DFT results

According to DFT-r2SCAN, Ti2TaIn [P4/mmm, No. 123] has a reflectance at a wavelength of 450 nm of 48 %, a reflectance at a wavelength of 550 nm of 52 %, a reflectance at a wavelength of 633 nm of 52 % and a reflectance at a wavelength of 650 nm of 52 %. At the DFT-r2SCAN level, SrAg2F8 [I-4, No. 82] shows an average Bader charge of Ag of 1.53 e, an average Bader charge of Sr of 1.77 e and an average Bader charge of F of -0.61 e. At the r2SCAN+rVV10 level, Rb2SeI4 [I4/mmm, No. 139] shows a splitting of the top two valence bands of 0.36 eV. According to DFT-r2SCAN, BaSrPdF6 [Aea2, No. 41] has a formation energy from the elements of -3.28 eV atom⁻¹. At the DFT-r2SCAN level, AgAu5Al4 [Immm, No. 71] shows an absorptive part ε_2 of the interband dielectric function averaged from 800 to 2500 nm of 47. At the DFT-r2SCAN level, Tl2PbOsO6 [R-3, No. 148] shows a conduction-band effective mass parallel to the ab plane of 1.3 m₀ and an electron m* (∥ c) of 0.79 m₀. At the DFT-r2SCAN level, Zr4PtZn [I422] shows a density of states at the Fermi energy including spin-orbit interaction of 0.97 per eV per atom and a cohesive energy with SOC of 5.33 eV atom⁻¹. According to DFT-r2SCAN, Pt9CuIn2 [P4/mmm, No. 123] has an In NQCC (absolute value) of 6.13 MHz and a position of the highest-frequency peak in the indium NQR spectrum of 1.02 MHz. According to DFT-r2SCAN, CaNi2Al9 [I4_1/amd, No. 141] has a density of states at the Fermi energy of 0.32 per eV per atom. According to DFT-r2SCAN, Co6Pt12Cu [R-3, No. 148] has a total magnetic moment per atom of 0.87 μB/atom. At the DFT-r2SCAN level, BaCu2Sn [P6_3/mmc, No. 194] shows a reflectance at a wavelength of 450 nm of 43 %, a reflectance at a wavelength of 550 nm of 49 %, a reflectance at a wavelength of 633 nm of 53 % and a reflectance at a wavelength of 650 nm of 54 %. At the DFT-r2SCAN level, Sc2PdSn [P2_1/m, No. 11] shows a hyperbolic window width of 0.00 eV and an absorptive part ε_2 of the interband dielectric function averaged from 800 to 2500 nm of 38. At the r2SCAN+rVV10 level, C16H14BN6Tl [P2_1, No. 4] shows a stiffness coefficient c46 of 1.7 GPa. At the DFT-r2SCAN level, BaNbF6 [C2/m, No. 12] shows a Nb NQCC (absolute value) of 99.1 MHz and a position of the highest-frequency peak in the niobium NQR spectrum of 16.0 MHz. According to DFT-r2SCAN, Cu6AuSn [P-6m2] has a number of 3d electrons per copper atom in filled states of 9.8, a Cu 3d-band center vs. E_F (occupied states) of -3.12 eV, a number of 5d electrons per gold atom in filled states of 9.7, an Au 5d-band center vs. E_F (occupied states) of -5.06 eV, a number of 5s electrons per tin atom in filled states of 1.5 and a Sn 5s-band center vs. E_F (occupied states) of -8.21 eV. According to DFT-HSE06, Y2FeAlO6 [P2_1/c, No. 14] has a theoretical band-gap energy of 3.83 eV.